Computed values

| compound | case | method | remark | stable charge across the gap of 4H-SiC [e] |
|---|---|---|---|---|
| O dangling bond (backed by one Si) with added OH near the interface of SiO2 on the polar faces of 4H-SiC | 3.3 Å into a-SiO2 from interface 1, SiO2/4H-SiC(0001) (Si face) | HISS | one site in one model; shallow levels aren't counted; a lower structure may be missing | 0.00 |